DFT results

When the Si_P defect in CaAg4P2 [Cmmm] (12.5% Si) is calculated with DFT-r2SCAN, the lattice parameter along the a axis is 4.141 Å, the b lattice parameter is 15.09 Å, the cell length c is 4.120 Å, the average distance from the dopant site to its nearest neighbor is 2.226 Å and the ΔV_atom/V_atom is 0.032 %.
We ran DFT-r2SCAN on the La_K defect in MgZn2-type KAg2 (1 in 12) and found that its lattice parameter along the a axis is 5.827 Å, its cell length c is 9.823 Å, its average distance from the impurity site to the 16 nearest atoms is 3.459 Å and its ΔV_atom/V_atom is -0.054 %.
We ran DFT-r2SCAN on P substituting for S in CoAsS [P213] (25% P) and found that its lattice parameter along the a axis is 5.558 Å, its average distance from the impurity site to the 4 nearest atoms is 2.265 Å and its ΔV_atom/V_atom is 0.047 %.
When the Sb_Se defect (site 4 of 8) in WTiMo2Se8 [Cm] (1 in 16) is calculated with r2SCAN+D3(BJ), the lattice parameter along the a axis is 27.04 Å, the b lattice parameter is 3.297 Å, the cell length c is 5.782 Å, the average distance from the impurity site to the 3 nearest atoms is 2.870 Å and the ΔV_atom/V_atom is 1.222 %.
When a vanadium substitutional on tellurium (site 2 of 2) in weberite-type Ag2Te2O7 (1 in 8) is calculated with DFT-r2SCAN, the lattice parameter along the a axis is 7.221 Å, the b lattice parameter is 10.12 Å, the cell length c is 7.549 Å, the average distance from the impurity site to the 6 nearest atoms is 1.876 Å and the ΔV_atom/V_atom is -2.461 %.
When the Sb_Te defect (site 2 of 2) in Cd4STe3 [Pmm2] (1 in 12) is calculated with DFT-r2SCAN, the lattice parameter along the a axis is 4.487 Å, the b lattice parameter is 9.005 Å, the cell length c is 6.419 Å, the average distance from the impurity site to the 4 nearest atoms is 2.756 Å and the ΔV_atom/V_atom is -0.233 %.
We ran DFT-r2SCAN on the In_Cd defect (next to 4 Te) in Cd3Hg2Se2Te3 [Cm] (1 in 9) and found that its lattice parameter along the a axis is 14.95 Å, its b lattice parameter is 4.600 Å, its cell length c is 11.04 Å, its average distance from the impurity site to the 4 nearest atoms is 2.822 Å and its ΔV_atom/V_atom is 1.013 %.
When the Zr_In defect in AgCd2InSe4 [I-42m] (1 in 4) is calculated with DFT-r2SCAN, the lattice parameter along the a axis is 6.143 Å, the cell length c is 12.15 Å, the average distance from the impurity site to the 4 nearest atoms is 2.581 Å and the ΔV_atom/V_atom is 0.696 %.
We ran r2SCAN+D3(BJ) on B substituting for Si in SiTe2 [C2/c] (1 in 12) and found that its lattice parameter along the a axis is 11.35 Å, its b lattice parameter is 6.791 Å, its cell length c is 6.411 Å, its average distance from the impurity site to the 4 nearest atoms is 2.291 Å and its ΔV_atom/V_atom is -2.265 %.
When HfZrTiPdNi3As4 [P1] is calculated with DFT-r2SCAN, the lattice parameter along the a axis is 3.779 Å, the b lattice parameter is 6.396 Å and the cell length c is 7.295 Å.
When VCoSi [P63mc] is calculated with DFT-r2SCAN, the lattice parameter along the a axis is 3.846 Å, the cell length c is 5.686 Å, the crystal density is 6.290 g cm⁻³, the mean NN distance is 2.320 Å and the shortest nearest-neighbor distance is 2.284 Å.
We ran DFT-PBEsol on Pt3Ni7 [Pmm2] and found that its lattice parameter along the a axis is 2.614 Å, its b lattice parameter is 3.482 Å and its cell length c is 13.13 Å.
We ran DFT-r2SCAN on Mo substituting for Sr (12-fold site) in Ruddlesden–Popper Sr3Ti2O7 [I4/mmm] (1 in 12) and found that its lattice parameter along the a axis is 3.883 Å, its cell length c is 20.40 Å, its average distance from the impurity site to the 12 nearest atoms is 2.722 Å and its ΔV_atom/V_atom is -0.684 %.
We ran DFT-r2SCAN on CaPd12Sn3 [P4/mmm] and found that its lattice parameter along the a axis is 4.031 Å and its cell length c is 16.05 Å.
We ran DFT-r2SCAN on Mg3RhAg2 [P4/mmm] and found that its lattice parameter along the a axis is 3.185 Å and its cell length c is 9.982 Å.
We ran DFT-r2SCAN on Cu4GaP10 [R3m] and found that its lattice parameter along the a axis is 7.059 Å and its cell length c is 17.57 Å.
We ran DFT-r2SCAN on NiZrP2 [P4/nmm] and found that its lattice parameter along the a axis is 3.594 Å and its cell length c is 8.953 Å.
When the Cr_V defect in V2PtSi2 [P4/mbm] (1 in 12) is calculated with DFT-PBEsol, the lattice parameter along the a axis is 6.181 Å, the cell length c is 3.459 Å, the average distance from the impurity site to the 6 nearest atoms is 2.498 Å and the ΔV_atom/V_atom is -0.111 %.
When Cd4ZnSTe4 [Cm] is calculated with DFT-r2SCAN, the lattice parameter along the a axis is 7.750 Å, the b lattice parameter is 4.474 Å and the cell length c is 18.52 Å.
When Na2AuCoO4 [Amm2] is calculated with DFT-r2SCAN (remark: not the ground state), the lattice parameter along the a axis is 5.664 Å, the b lattice parameter is 3.547 Å, the cell length c is 11.03 Å, the crystal density is 5.483 g cm⁻³, the mean NN distance is 1.979 Å and the shortest nearest-neighbor distance is 1.826 Å.
We ran r2SCAN+D3(BJ) on Br substituting for Te (site 3 of 3) in Mo4S2Se3Te3 [P1] (1 in 6) and found that its lattice parameter along the a axis is 3.345 Å, its b lattice parameter is 5.780 Å, its cell length c is 13.78 Å, its average distance from the impurity site to the 3 nearest atoms is 2.654 Å and its ΔV_atom/V_atom is -0.799 %.
We ran DFT-HSE06 on CdZn3S3Se [Cm] and found that its lattice parameter along the a axis is 14.70 Å, its b lattice parameter is 3.954 Å and its cell length c is 6.876 Å.
We ran DFT-r2SCAN on hafnium indium carbide [R3m] and found that its lattice parameter along the a axis is 3.306 Å, its cell length c is 22.33 Å, its crystal density is 11.40 g cm⁻³, its mean NN distance is 2.481 Å and its shortest nearest-neighbor distance is 2.248 Å. In the lab, Hf2InC (P63/mmc) shows a density of 11.57 g/cm³ (theoretical density from lattice parameters).
When a vanadium substitutional on hafnium (14-fold site) in Hf4NiGe4 [C2/m] (1 in 12) is calculated with DFT-r2SCAN, the lattice parameter along the a axis is 9.813 Å, the b lattice parameter is 3.745 Å, the cell length c is 8.816 Å, the average distance from the impurity site to the 14 nearest atoms is 3.007 Å and the ΔV_atom/V_atom is -1.339 %.
When the Ta_Zr defect in zirconium orthosilicate [I41/amd] (1 in 8) is calculated with DFT-r2SCAN, the lattice parameter along the a axis is 6.621 Å, the cell length c is 5.970 Å, the average distance from the impurity site to the 8 nearest atoms is 2.170 Å and the ΔV_atom/V_atom is -0.388 %.
When Bi substituting for Ru in LaRuSbO6 [P312] (1 in 6) is calculated with DFT-r2SCAN, the lattice parameter along the a axis is 5.334 Å, the cell length c is 5.161 Å, the average distance from the impurity site to the 6 nearest atoms is 2.317 Å and the ΔV_atom/V_atom is 1.938 %.
When Ge substituting for Zn in ZnO2 [Pa-3] (1 in 8) is calculated with DFT-HSE06, the lattice parameter along the a axis is 4.946 Å, the average distance from the impurity site to the 6 nearest atoms is 2.270 Å and the ΔV_atom/V_atom is 3.777 %.
We ran DFT-HSE06 on Li2SrAsH [Cmcm] and found that its lattice parameter along the a axis is 4.229 Å, its b lattice parameter is 11.11 Å, its cell length c is 7.304 Å, its crystal density is 3.435 g cm⁻³, its mean NN distance is 2.233 Å and its shortest nearest-neighbor distance is 1.900 Å.
We ran DFT-r2SCAN on the S_C defect in B1 niobium monocarbide (1 in 27) and found that its lattice parameter along the a axis is 4.508 Å, its average distance from the impurity site to the 6 nearest atoms is 2.461 Å and its ΔV_atom/V_atom is 1.718 %.
We ran DFT-r2SCAN on the Y_Zr defect (site 1 of 2) in Hf4Zr3Ti [Pmn21] (1 in 12) and found that its lattice parameter along the a axis is 10.10 Å, its b lattice parameter is 6.396 Å, its cell length c is 5.543 Å, its average distance from the impurity site to the 12 nearest atoms is 3.212 Å and its ΔV_atom/V_atom is 0.920 %.
We ran DFT-r2SCAN on the Cu_Pb defect in Pb3Ga3Ge2SbO14 [P321] (1 in 6) and found that its lattice parameter along the a axis is 8.413 Å, its cell length c is 5.084 Å and its ΔV_atom/V_atom is -1.036 %.
When SrIn2SnO6 [R3] is calculated with DFT-r2SCAN, the lattice parameter along the a axis is 5.619 Å and the cell length c is 14.90 Å.